First-principles data

Compound & Theory & DOS near EF (about ±0.2 eV) [states/eV per atom] & ⟨vF⟩ [10⁵ m/s] \\
\hline
D022 Al3Hf & LAK & 0.290 & 7.185 \\